First-principles data

[AuCl2(OH)(H2O)] in water (square planar, singlet) was studied in ωB97M-V/SMD//B3LYP-D4 with no outer waters, where its min. Au-Cl Wiberg bond order (WBO) equals 0.45, its maximum Au–Cl Wiberg bond index equals 0.46, its WBI of the Au–O(hydroxide) bond equals 0.60 and its Au–OH2 Wiberg bond index equals 0.26.